Simulation summary

Within PET-OMATPES scaled to r2SCAN, in a cluster expansion on structures that the potential relaxed and DFT didn't, C7 Hf4 Sc4 (space group P2/m, no. 10) (pair: Hf Sc) (remark: or higher, for two elements that lie mostly apart) is found to have a temperature of complete disorder from a cluster expansion fitted to a machine-learned potential and scaled to DFT of 4000 K.